compound  space group  system  theory  heat-carrier mean free path (median) [nm]  median group speed of heat-conducting phonon modes [km/s]  median τ of heat-carrying phonons [ps]
RhCuGeS4  No. 74  at 600 K  r2SCAN  64  3.2  17
PtSrO3  No. 63  at 300 K  r2SCAN  56  2.9  19
SnMgCa  No. 189  at 300 K  r2SCAN  48  2.7  15
Ru4Si3  No. 62  at 300 K  r2SCAN  18  3.0  5.7
m-MgB12C2  -  at 600 K  r2SCAN  27  7.6  3.6
CrGeS3  P21/m  at 600 K  r2SCAN+rVV10  17  2.9  4.6
CrB4  Pnnm  at 300 K  r2SCAN  120  7.0  16
Mg3MoN4  Pmn21  at 300 K  r2SCAN  150  4.0  33
FePS  No. 31  at 300 K  r2SCAN  50  4.0  13
gamma′-vanadium pentoxide  No. 62  at 300 K  r2SCAN  5.2  2.3  2.2
BiInTa2O8  P-1  at 300 K  r2SCAN  10  2.2  4.8
ScYSe3  No. 62  at 600 K  r2SCAN  3.3  1.8  2.1
lanthanum oxyselenide  No. 194  at 300 K  r2SCAN  38  2.5  15
Sr2GeSe2S2  Ama2  at 600 K  r2SCAN+rVV10  11  2.1  4.8
SrMg5P4  P-3m1  at 300 K  r2SCAN  12  3.5  3.3
GaInZnSe4  No. 82  at 300 K  r2SCAN+rVV10  83  1.9  40
strontium phosphide  No. 122  at 600 K  r2SCAN+rVV10  17  2.3  5.7
PtSn3S8  R-3m  at 600 K  r2SCAN+rVV10  45  3.1  12
AgYTe2  No. 113  at 300 K  r2SCAN+rVV10  21  1.6  14
Lu2BaO4  No. 63  at 600 K  r2SCAN  12  2.4  4.2
SnCa3Se4  No. 123  at 300 K  r2SCAN+rVV10  11  2.1  5.0
GaMnSr2Te5  No. 36  at 300 K  r2SCAN+rVV10  6.9  1.1  6.2
Nd3NaGeS7  No. 173  at 600 K  r2SCAN  20  2.6  6.6
HoNaSe2  No. 166  at 600 K  r2SCAN+rVV10  8.9  1.8  5.4
SnMnAg2S4  No. 82  at 300 K  r2SCAN  16  1.5  11
Rb4LaCe3S8  R-3m  at 600 K  r2SCAN+rVV10  13  2.1  5.5
Mg3TeO6  R-3  at 600 K  r2SCAN  18  4.1  3.9
CaPbMnCl6  P-31c  at 300 K  r2SCAN+U+rVV10  9.7  1.6  5.8
MnZnTe2  No. 115  at 300 K  r2SCAN+rVV10  210  1.8  110
CsLaCdTe3  Cmcm  at 300 K  r2SCAN+rVV10  14  1.2  11
Ba3MgGe2  Ibam  at 300 K  r2SCAN  30  1.7  17
Ga2ZnTe3S  No. 1  at 300 K  r2SCAN+rVV10  99  1.9  45